When the reaction CH3* + H* → CH2* + H2(g) (elimination from an adsorbed fragment; the group's H leaves with the other site's H) at two bonded surface atoms (Si-CH3 and C-H) on otherwise H-capped (112̄0) surface of the 4H polytype of SiC (simulation cell of area 1.07 nm²) is calculated with RPBE//r2SCAN+rVV10 (remark: not checked against measurements), the barrier height ΔE‡ is 4.40 eV. When an O atom (bonded to 3 In and 1 Zn; 3.14 Å from the defect) at an O vacancy (charge +2; the missing O was bonded to 2 In and 2 Ga; nearest metals Ga at 2.4 Å, In at 2.5 Å, Ga at 2.6 Å, In at 2.9 Å and In at 3.6 Å) in amorphous In-Ga-Zn oxide (In:Ga:Zn = 2:3:1) is calculated with HSE06 on r2SCAN geometries (remark: such values missed their lab check; a learned potential made the glass), the C_Q(¹⁷O) is -2.87 MHz. We ran PBEsol on HSE06 geometries on Hg replacing Ga in wurtzite gallium(III) nitride (charge +1, spin 1, about Cs symmetry, nucleus: Ga with 4 N at 1.93 to 1.95 Å, 1.95 Å from the atom with the most spin, mean of 3 alike) and found that its e²qQ/h for ⁶⁹Ga is 10.3 MHz and its site spin magnetisation (Voronoi-cell integration) is 0.000 electrons. When the reaction AlH3(N(CH3)3)* → AlH2(N(CH3)3)* + H* on Al/Ni-terminated NiAl(110) precovered with 1.2 iPr-amd per nm² (1.64 nm² cell, iPr-amd: N,N'-diisopropylacetamidinate) is calculated with rev-vdW-DF2, the Al-H bond length in the transition state (breaking bond) is 2.32 angstrom, the TS imaginary mode frequency with a frozen slab (absolute value) is 157 1/cm, the net Bader charge on the adsorbate in the activated complex is 0.32 e and the ZPE correction to the forward barrier is -0.05 eV. We ran r2SCAN+rVV10 on the band of the rock of CH3 bonded to Si (the highest in wavenumber of 3 such; 2 modes per cell) at the reacting site before the step O-H* + O-SiMe2(NMe2)* → (O)2SiMe2* + HNMe2 (earlier: SiMe2(NMe2)2 binds at O-H and loses NMe2 as HNMe2) on amorphous InGaZnO₄ surface carrying 6.9 × 10¹⁴ OH/cm² (simulation cell of 1.2 nm²) (remark: such values missed their lab check in r2SCAN+rVV10; one small patch, and a learned potential made the glass) and found that its lowest harmonic frequency in the band is 820 1/cm and its position of the band's highest-lying mode in the harmonic approximation is 848 1/cm. We ran r2SCAN+rVV10//rev-vdW-DF2 on HF adsorbed on Si-terminated IrSi(011) (axes b < a < c) precovered with 10.2 F per nm² (A = 1.57 nm²) (remark: the same calculation in rev-vdW-DF2 missed its lab check on clean surfaces; the surface itself rearranges; the layer rearranges into a lower form than its reference; an adsorbed state may be short-lived; the layer has a lower arrangement that the search missed; the search may have missed a lower arrangement of the layer; may include a further rebuilding of the surface) and found that its adsorption energy E_ads (negative = bound) is -0.39 eV and its ΔE_ads relative to the clean surface (positive = weaker adsorption) is 0.00 eV. We ran r2SCAN+rVV10 on a (V_O + 2H) defect near the interface of amorphous SiO₂ with a MoS₂ monolayer (1.8 Å deep in a-SiO₂, measured from interface 1) (remark: one site in one model; shallow levels aren't counted) and found that its stable charge state across the band gap of monolayer MoS₂ is 0.00 e. When CuI adsorbed on Al/Cu-terminated θ-CuAl2(101) is calculated with r2SCAN+rVV10//rev-vdW-DF2 (remark: the same calculation in rev-vdW-DF2 missed its lab check), the adsorption energy E_ads (negative = bound) is -3.84 eV and the formation energy E_f with respect to solid copper and gaseous HI and H₂ is -1.83 eV. When a superlattice of alternating (111) layers of rock-salt SrO and BaO (period of 3 + 1 cation planes, relaxed to zero stress, R3̄m, pseudocubic frame with a ≤ b ≤ c, mechanically clamped single-domain response at 0 K) is calculated with LDA (remark: not checked against measurements), the average total (electronic + ionic) dielectric constant is 25.5, the out-of-plane static dielectric constant is 24.0, the static k-value in the a direction is 25.5, the static relative permittivity along the b axis is 25.5 and the static permittivity parallel to the c axis is 25.5. When one impact of a neutral 25 eV Ar atom on hydroxylated α-Al₂O₃ (0001) slab with 15.3 bridging OH per square nanometre (normal incidence, impact parameter 1.44 Å to H (0.8 Å above the top) and 0.95 Å to O (at the top), slab at 0 K, depths below the host's highest atom, negative above it) is calculated with r2SCAN molecular dynamics (remark: the total energy wasn't well conserved; one trajectory, not a mean), the kinetic energy carried by the projectile 1.2 fs into the trajectory is 25.03 eV, the kinetic energy carried by the projectile 7.1 fs into the trajectory is 24.97 eV, the kinetic energy carried by the projectile 13 fs into the trajectory is 24.13 eV, the kinetic energy carried by the projectile 19 fs into the trajectory is 19.87 eV, the kinetic energy carried by the projectile 22.8 fs into the trajectory is 15.10 eV and the kinetic energy carried by the projectile 26.9 fs into the trajectory is 10.63 eV. When Zn₂SnO₄ (P₄₁₂₂):Mo_Zn 6.25%, 1.5×10²¹ cm⁻³ (neutral dopants periodically arranged on sites with 6-fold oxygen coordination, undoped lattice constants from r2SCAN, SOC omitted) is calculated with LAK on r2SCAN geometries (remark: not checked against measurements), the average minority-spin Mo d-level energy in the conduction band above the valence-band edge is 5.02 eV, the bottom of the minority-spin molybdenum d level in the conduction band above the valence band edge is 4.51 eV, the top of the minority-spin Mo d-derived conduction-band states, measured from the valence band maximum is 5.36 eV, the occupancy of the minority-spin Mo d resonance in the conduction band is 0.0 % and the share on Mo of the minority-spin Mo d level in the conduction band is 66 %. We ran transition-state theory on r2SCAN+rVV10 on the reaction Si-O + H2O → Si-OH + H-O of one molecule with one Si-O bond in non-crystalline TiSi₂O₆ (breaking one 1.64 Å bond picked to give a low-energy product, where the target Si has 4 bonds to O and the outgoing O has 1 to Si and 1 to Ti, meeting at 140°) (remark: not checked against measurements; a learned potential made the glass; other bonds change too; may be several orders of magnitude too high; the search is unsure in glasses with a metal; no tunnelling or back reaction) and found that its log10 of the rate in s⁻¹, normalized per bond, at the equilibrium gas loading for 1 bar and 25 °C is -5.9. We ran optB88-vdW//rev-vdW-DF2 on Ru(MeCp)2 adsorbed on Ru(0001) precovered with 7.5 NH per nm² (1.59 nm² cell) (remark: the same calculation in rev-vdW-DF2 missed its lab check on clean surfaces; the layer has a lower arrangement that the search missed; it binds differently on the clean surface) and found that its ΔE_ads relative to the clean surface (positive = weaker adsorption) is 0.13 eV. When the band of the antisymmetric C-H stretch of CH3 bonded to Hf (2 modes per cell) at the reacting site after the step O-H* + Hf(MeCp)2Me(OMe) → O-Hf(MeCp)Me(OMe)* + MeCpH on hydroxylated α-cristobalite SiO₂(101) (single silanols, 4.9 OH/nm²) (simulation cell of 1.6 nm²) is calculated with PBEsol (remark: not checked against measurements; the product may have lower forms; rough, from few k-points), the in-plane infrared intensity Ix + Iy per cell is 16 km/mol. We ran rev-vdW-DF2 on atomic H adsorbed on Al/Co-terminated CoAl(110) precovered with 5.5 AlCl per nm² (A = 0.91 nm²) and found that its d_min(H–Co), adsorbate H to surface Co is 1.70 angstrom. We ran LAK on r2SCAN geometries on a Ga atom (bonded to 4 O; 2.89 Å from the defect) at an O vacancy holding one H (charge +1; as H on metal; the missing O was bonded to 1 In and 2 Ga; nearest metals Ga at 1.7 Å, In at 2.7 Å, Ga at 2.9 Å, Ga at 3.0 Å and Zn at 3.1 Å) in amorphous In-Ga-Zn-O (In:Ga:Zn = 1:2:1) (remark: such values missed their lab check; a learned potential made the glass) and found that its quadrupole interaction constant C_Q of the ⁷¹Ga nucleus is 35.9 MHz. When subsurface interstitial N under the Cu(111) surface (the most weakly bound atom of an adsorbed layer of 9.9 N atoms/nm² (5 per cell), with the others left on the surface, most stable site up to 2.15 Å deep) is calculated with rev-vdW-DF2 (remark: the layer reconstructs the surface, and other reconstructions may be lower; metastable, as a structure with a displaced host atom lies over 1 eV lower), the magnitude of the largest host-atom displacement from all N in the simulation cell is 1.54 angstrom and the total strain energy of the substrate in the simulation cell, arising from all its N atoms is 3.50 eV. We ran RPBE at r2SCAN's lattice on Lu on Hf's site next to S on O's site in monoclinic HfO2 [P21/c] (charge +3, at a 3-fold site of O, C1 symmetry) and found that its average distance between the defect S atom and 2 neighboring O atoms is 1.605 angstrom. When an H atom (neighbours Ga at 1.59 Å (which has 3 O), In at 2.32 Å (5 O); nearest O at 2.34 and 2.69 Å) at an O vacancy holding one H (charge +1; as H on metal; the missing O was bonded to 2 In, 1 Ga and 1 Zn; nearest metals Ga at 1.8 Å, Zn at 2.3 Å, In at 2.6 Å, In at 2.9 Å and In at 3.1 Å) in amorphous In-Ga-Zn-O (In:Ga:Zn = 3:1:1) is calculated with LAK on r2SCAN geometries (remark: such values missed their lab check, which had only other elements; a learned potential made the glass), the NQCC C_Q for ²H is 0.061 MHz and the EFG asymmetry parameter η is 0.23. We ran ωB97M-V/SMD//B3LYP-D4 on Si–N bond rupture upon HF attack on the silicon nitride model compound SiF₃-NHSiH₃ in aqueous media (2 additional explicit water molecules, 1 M etchant, associative mechanism) (remark: this method missed its lab check; no saddle was found, so a constrained structure stands in for it) and found that its ΔG_TS4 relative to the sum of the isolated reactants (Si-N scission, T = 25 °C) is -5.8 kJ/mol. When vacancy-mediated migration of Li in Ta₂C (ditantalum carbide) [P3̄m1] (occupying the Ta lattice site, associated with a missing Ta atom) is calculated with optB86b-vdW on r2SCAN geometries (remark: not checked against measurements), the vacancy–solute binding energy, positive for attraction is 1.00 eV. When the reaction NH3 → NH2* + H* (dissociative adsorption) on adsorbate-free monoclinic WO₃(001) (surface supercell of 1.08 nm²) is calculated with r2SCAN+rVV10 (remark: the saddle may be that of another motion), the ZPE correction to the activation barrier, relative to the adsorbed state is -0.11 eV and the ΔZPE of the transition state relative to the separated reactants is 0.04 eV. We ran harmonic transition-state theory on rev-vdW-DF2 on the reaction Ti(N(CH3)2)3(Cp)* → Ti(cyclo[CCHCHCHCH])(N(CH3)2)3* + H* on Si-terminated C54-TiSi2(111) precovered with 4.4 I per nm² (A = 1.82 nm²) (remark: this method missed its lab check on clean surfaces' barriers; the layer rearranges into a higher form than its reference, and a lower one may exist; may be too fast, as any rise to the separated fragments isn't counted) and found that its log10(kf/s⁻¹) at 200 °C is 0.4, its log10(kf/s⁻¹) at 300 °C is 2.1, its log10(kf/s⁻¹) at 400 °C is 3.4 and its log10 of the reactive sticking coefficient at 300 °C, neglecting site blocking by the layer is -11.4. When Ar at the bcc Mo Σ5 (310)[001] symmetric tilt GB (substitutional at the most open Mo site, one solute per 0.78 nm²) is calculated with r²SCAN (remark: this method missed its lab check), the E_seg vs. substitutional solute in bulk Mo (E_seg < 0: segregation favored) is -1.83 eV. When the dissociation of adsorbed SiCl₂CH₃ to adsorbed CH₃ and SiCl₂ on Si-terminated HfSi(210) (lattice constants b < c < a) is calculated with RPBE//rev-vdW-DF2 (remark: not checked against measurements), the reaction energy for separately adsorbed reactants and products is 1.12 eV. When the reaction of H₃PO₄ with Ti(OH)₃–OTi(OH)₃ (model compound for TiO₂) that cleaves the Ti–O linkage in aqueous solution (1 further explicit water, etchant at 1 M, pathway in which the metal is attacked first by the new group) is calculated with r2SCAN-D4/SMD//B3LYP-D4 (remark: this method missed its lab check; in ωB97M-V/SMD it lies below a neighboring minimum, so is no barrier from that side; includes the metal's uptake of water; the metal may hold too few waters; forms with a further bridge, which can be much lower, were left out), the ΔG_TS4 relative to the sum of the isolated reactants (Ti-O scission, T = 25 °C) is -2.6 kJ/mol. When vacancy-mediated migration of Sb in Ni₂Si (dinickel silicide) [Pnma] (starting pair Sb_Ni–V_Ni, lowest pair with Sb at Si's site, cell axes with b < a < c) is calculated with r²SCAN (remark: not checked against measurements; an upper bound; activation energies built on it missed their lab check), the migration energy along [010] is 1.57 eV, the upper-bound migration barrier for diffusion in the (001) plane is 1.66 eV, the Em (3D), upper bound is 1.71 eV and the peak energy of the highest impurity–vacancy exchange step, measured from the most strongly bound impurity–vacancy pair is 1.27 eV. We ran PBEsol on HSE06 geometries on a N–N defect pair (N_O–N_O) in cubic yttrium(III) oxide [Ia3̄] (charge +1, spin 1/2, about C2 symmetry, nucleus: Y with 4 O at 2.25 Å and 2 N at 2.27 Å, 2.27 Å from the atom with the most spin) (remark: the isotropic part lacks core polarization) and found that its ⁸⁹Y Fermi contact coupling a_iso is 4.87 MHz and its A_dip(⁸⁹Y) (A∥ = A_iso + 2A_dip) is -0.11 MHz. We ran r²SCAN on an O atom (bonded to 1 In and 2 Ga at 1.82 to 2.17 Å) in amorphous ternary oxide containing indium and gallium in a mole ratio of 1 to 2 (no defects, quench #3) (remark: such values missed their lab check; a learned potential made the glass) and found that its C_Q(¹⁷O) is 4.35 MHz and its EFG asymmetry parameter η is 0.53. When the band of the bend of NH bonded to two Si (mixed with the antisymmetric Si-N stretch of NH bonded to two Si; the higher in wavenumber of 2 such; one mode per cell) at the reacting site before the step N-H* + N-HfCl3* → (N)2HfCl2* + HCl (earlier: HfCl4 binds at N-H and loses Cl as HCl) on β-Si₃N₄(0001) with surface densities of 6.0 nm⁻² for NH₂ and 6.0 nm⁻² for NH (simulation cell of 1.5 nm²) is calculated with PBEsol (remark: not checked against measurements), the surface-normal component of the infrared intensity per cell is 7.6 km/mol. We ran r2SCAN on HSE06 geometries on a Ca–S defect pair (Ca_Al–S_N) in wurtzite aluminium nitride (q = +1, S = 1/2, approximate Cs symmetry) and found that its total spin population on the Al atoms is -0.01 electrons, its total spin population on the Ca atoms is 0.04 electrons, its total spin population on the N atoms is 0.96 electrons and its total spin population on the S atoms is 0.00 electrons. When the bond-breaking step CH₃CH(CH₃)OH* → CH₃CH(CH₂)OH* + hydrogen adatom on rhodium (111) with a preadsorbed CH₂CHCH₂ density of 3.0 nm⁻² (A = 1.01 nm²) is calculated with r2SCAN+rVV10//rev-vdW-DF2 (remark: the same calculation in rev-vdW-DF2 missed its lab check on clean surfaces' barriers; the slab's lower magnetic state isn't used), the energy barrier for the surface reaction from the adsorbed initial state is 0.79 eV.